[DFT-PBE] RbTbSe2 (space group R-3m) (remark: 4f moments left out): net magnetization = 0.00 Bohr magnetons per atom